Computed values

PET-OMat-S (machine-learned potential) run on Ru2TaTi (space group P4/mmm, no. 123) finished: volume = 15.3 Å³/atom
r2SCAN+D4 run on Bi4S3Te3 (space group C2/m), sheet, 2 layers finished: electron affinity = 4.95 eV
DFT-HSE06 run on Na3Cl2I (space group P-3m1) finished: theoretical band gap = 4.02 eV
DFT-PBEsol run on ordered Sc0.5In0.5N(10-10) surface (space group R-3m, no. 166), d_slab = 3.8 Å finished: ionization energy = 4.44 eV
DFT (LDA) run on O4PbRu (space group P-421m, no. 113) finished: density of states within about 0.4 eV of the Fermi level = 0.422 states/eV per atom
DFT-PBE run on HfSTe, sheet finished: mean in-plane Young's modulus of the sheet = 61.00 N/m
DFT-PBEsol run on Ni3Si (space group R-3m), Au substituting for Ni, under +1.2% of biaxial strain in the (111) plane, 16.7% Au finished: lattice constant a = 4.952 Å, lattice constant c = 6.342 Å, mean distance from the doped site to its 12 nearest neighbours = 2.528 Å, change in volume per atom = 6.576 %
DFT-PBE run on Hf3O8Sn (space group C2/m, no. 12) finished: volume = 12.7 Å³/atom